Simulation summary

r2SCAN predicts that LiCeZrS4 in No. 74 has a site moments (Ce) of 0.94 μB.
r²SCAN+rVV10 predicts that UHSI in No. 160 has a site moments (U) of 1.67 μB, a site moments (S) of -0.06 μB and a site moments (I) of -0.04 μB.